Formula; Space group; Method; Magnetization M [μ_B/atom]
rhombohedral Mg2MnGa3; No. 166; r²SCAN+rVV10; 0.00